{"compound": "Ni2IrFe", "space_group": "Fm-3m", "method": "DFT (PBE)", "remark": "doubtful: a missing or small moment may come from starting with too little spin, or none", "density of states within about 0.2 eV of the Fermi level [states/eV per atom]": 1.458, "mean Fermi velocity [10⁵ m/s]": 2.969}